InS (P4<sub>1</sub>2<sub>1</sub>2) / HSE06 / mass density 3.618 g/cm³ / average nearest-neighbour interatomic distance 2.502 Å / cell parameter a 6.874 Å / c lattice constant 11.41 Å / S-site bond length averaged over the 3 nearest neighbours 2.517 Å [experiment: InS (orthorhombic, Pnnm): density 5.2 g/cm³ (298 K)]